Calculated properties

Hf2ZrC2 (space group R-3m, #166), Nb_Zr, 1 out of 7
functional: OFR2
mean density of states in a window of roughly ±0.4 eV centred on EF: 0.486 states/eV per atom

TaSi7C8 (space group R3m, #160)
functional: DFT-PBEsol
mean density of states in a window of roughly ±0.4 eV centred on EF: 0.140 states/eV per atom

CaIn2Bi (space group P4/mmm, #123), neutral In_Ca, 32-atom simulation cell
functional: DFT (r2SCAN)
mean density of states in a window of roughly ±0.4 eV centred on EF: 0.429 states/eV per atom

Zr5P2S4 (space group R-3m), neutral Zr vacancy (site 2 of 3), 33-atom cell
functional: rVV10
mean density of states in a window of roughly ±0.4 eV centred on EF: 0.419 states/eV per atom

Zr3S2Te4 (space group R3, #146)
functional: SOGGA11
mean density of states in a window of roughly ±0.4 eV centred on EF: 0.245 states/eV per atom

yttrium dicarbide (space group C2/m, #12)
functional: rVV10
mean density of states in a window of roughly ±0.4 eV centred on EF: 0.135 states/eV per atom

Ca2Pd7GaP3 (space group I-4m2, #119), neutral V_Pd (site 3 of 4), 26-atom simulation cell
functional: hybrid DFT (HSE06)
mean density of states in a window of roughly ±0.4 eV centred on EF: 0.296 states/eV per atom

Ti4AuN3 (space group P63/mmc)
functional: HSE12s+SOC
mean density of states in a window of roughly ±0.4 eV centred on EF: 0.314 states/eV per atom

TiWPt2Si4 (space group P4/mmm, #123), Ta_Ti, 1 out of 4
functional: HISS
mean density of states in a window of roughly ±0.4 eV centred on EF: 0.316 states/eV per atom

IrAgCu2Al4 (space group P3m1, #156), neutral O_i, 32-atom simulation cell
functional: TASK
mean density of states in a window of roughly ±0.4 eV centred on EF: 0.231 states/eV per atom

NbTi5O12 (space group C2/m), neutral O vacancy (site 4 of 5), 36-atom cell
functional: DFT (r2SCAN)
mean density of states in a window of roughly ±0.4 eV centred on EF: 0.486 states/eV per atom

Cr4TiSe8 (space group P-3m1, #164), Bi_Se (4-fold site), 1 out of 16
functional: hybrid DFT (HSE06)
remark: doubtful: the run may have ended in a false, metastable or unconverged electronic or spin state
mean density of states in a window of roughly ±0.4 eV centred on EF: 0.160 states/eV per atom
electron spin polarization in an energy window around EF: 6.45 %
net spin magnetization integrated over the cell: 24.86 Bohr magnetons
largest local magnetic moment (spin contribution): 3.433 Bohr magnetons